Computed values

- Sc4SiTe2Se in P2/m: r²SCAN Im ε_inter at ħω = 0.5 eV 10, Im ε_inter at ħω = 0.75 eV 4.7, Im ε_inter at ħω = 1 eV 6.8, Im ε_inter at ħω = 1.25 eV 9.6, Im ε_inter at ħω = 1.5 eV 11, Im ε_inter at ħω = 2 eV 11
- GaPaBr6 in C2/m: r2SCAN+rVV10 m*_DOS (electrons) 34 m₀, effective density of states in the conduction band at 300 K 5.1e+21 per cm³, energy difference between the first and second conduction bands 0.12 eV, mh* 0.96 m₀, effective hole mass in the layer plane 0.65 m₀, valence band DOS mass 2.2 m₀
- NH2TeF5 in P21: r2SCAN+rVV10 N 2p orbital occupancy per atom 4.3, barycentre of the filled part of the N 2p band referenced to the valence band edge Ev -3.11 eV, H 1s orbital occupancy per atom 0.4, barycentre of the filled part of the H 1s band referenced to the valence band edge Ev -5.69 eV, Te 5s orbital occupancy per atom 0.8, barycentre of the filled part of the Te 5s band referenced to the valence band edge Ev -10.61 eV
- BaPdO(AsO4) in C2/c: r²SCAN heat of formation -1.65 eV atom⁻¹